formula; symmetry; functional; remark; energy of mixing from Na3GaI4 and Li3GaI4 in the I4/mmm structure [meV/atom]
NaLi2GaI4; I4/mmm; DFT-r2SCAN; doubtful: the cell and its end members may not have kept one structure; 13.82